DFT results

Calculations on RuW₂Ta₂ in No. 69 with DFT (LDA) yield a density of states within about 0.4 eV of the Fermi level of 0.729 states/eV per atom.